{"compound": "Si–O scission in Si(OH)3-OH(aq) by F⁻(aq)", "system": "no extra explicit H2O, [etchant] = 1 M, associative mechanism", "method": "r2SCAN-D4/SMD//B3LYP-D4", "remark": "this method missed its lab check; the change with temperature is unreliable; with so few waters the barrier may be far off", "log₁₀(k_TST/s⁻¹) per bond (80 °C, [etchant] = 1 M)": 4.3}
{"compound": "monoclinic ZrO2", "space_group": "P21/c", "system": "Ge on Zr's site next to Si on Zr's site, charge -2, atom: O with 1 Si at 1.62 Å and 1 Zr at 2.23 Å, 1.6 Å from the defect", "method": "PBEsol ΔSCF on r2SCAN geometries", "remark": "such values missed their lab check", "ΔEB(O 1s) relative to the same site in the perfect lattice [eV]": -0.05, "O 1s core-level binding energy shift relative to the average over O sites in the perfect crystal [eV]": -0.28}
{"compound": "an O vacancy with added S near the interface of amorphous HfO2 on amorphous InGaZnO4", "system": "5.7 Å into the amorphous HfO2 from interface 1", "method": "DFT-HSE06", "remark": "one site in one model; a metastable level; the passivant doesn't stay bonded at the defect; includes a wider rearrangement of the stack; its depth differs with its charge; this method missed its lab check", "trap energy ET − EV for the +5/+4 transition, with respect to the a-InGaZnO4 valence band [eV]": 2.24}
{"compound": "bilayer of GaSe-type Ga2SSe (S-Ga-Ga-Se from the bottom) on GaS in AbbA BccB stacking", "system": "stacking listed bottom to top, anions in uppercase, layers strained to a common in-plane lattice constant", "method": "r2SCAN+rVV10", "remark": "not checked against measurements", "interlayer distance between facing atomic planes [angstrom]": 3.177, "potential step (top vacuum minus bottom vacuum) [mV]": 207.9, "ω_shear (rigid layers) [cm^-1]": 15.6, "wavenumber of the rigid-layer breathing mode [cm^-1]": 28.4, "interlayer charge transfer (electrons moved from the lower to the upper layer) [×10¹² cm⁻²]": 0.49}